Computed values

With PBEsol on HSE06 geometries, we obtain for the (Zr$_{Si}$ + V$_{O}$) complex in quartz (silicon dioxide) (#154) (charge +1, spin 1/2, about C1 symmetry, nucleus: O with 2 Si at 1.61 Å, 3.77 Å from the atom with the most spin) (remark: this charge is never the stable one) an isotropic ¹⁷O hyperfine coupling a of -2.64 MHz, an axial ¹⁷O hyperfine coupling b (A∥ = a + 2b) of -0.62 MHz, a quadrupole coupling eQVzz/h of ¹⁷O of -4.91 MHz and a net spin on the atom (in its Voronoi cell) of 0.005 electrons.

Calculations on the point defect Cr$_{Hf}$ in monoclinic hafnium dioxide (charge -1, spin 3/2, about C1 symmetry, nucleus: O with 3 Hf at 2.07 to 2.12 Å, 2.75 Å from the atom with the most spin) with PBEsol on HSE06 geometries yield an isotropic ¹⁷O hyperfine coupling a of -3.71 MHz, an axial ¹⁷O hyperfine coupling b (A∥ = a + 2b) of -1.15 MHz, a quadrupole coupling eQVzz/h of ¹⁷O of 1.83 MHz and a net spin on the atom (in its Voronoi cell) of 0.020 electrons.